DFT results

orthorhombic BaLaCuTiO6 (space group Pmma, no. 51)
functional: r2SCAN
bulk modulus K: 183 GPa

trigonal RbTlThBr6 (space group P-31c, no. 163)
functional: HSE06
calculated Eg: 4.52 eV

Fe2ZrSi (space group Fm-3m)
functional: r2SCAN
B/G: 1.73
compressional wave velocity: 7.18 km/s
speed of sound (transverse waves): 4.10 km/s
average speed of sound: 4.56 km/s
Debye temperature θD: 580 K
minimum lattice thermal conductivity κ_min: 1.6 W/m-K

orthorhombic Zr2PtAl (space group Amm2, no. 38)
functional: r2SCAN
mean atoms-in-molecules (AIM) basin volume for Zr: 15.8 Å³
mean atoms-in-molecules (AIM) basin volume for Pt: 28.8 Å³
mean atoms-in-molecules (AIM) basin volume for Al: 17.3 Å³